With r²SCAN, we obtain for the (11-20) face of MgScCu2Ga2 in P-3m1 (thickness t = 10.6 Å) a computed energy gap of 0.00 eV.